Computed values

adsorbed RuCl2(CO)3 on Ru(0001) with preadsorbed Zn at 15.7 atoms/nm² (1.02 nm² of surface per periodic cell) was studied in optB88-vdW//rev-vdW-DF2 (remark: the same calculation in rev-vdW-DF2 missed its lab check on clean surfaces; it may split as it lands; an adsorbed state may be short-lived), where its ΔΔE_ads vs. clean surface (positive = weaker binding) equals 2.44 eV.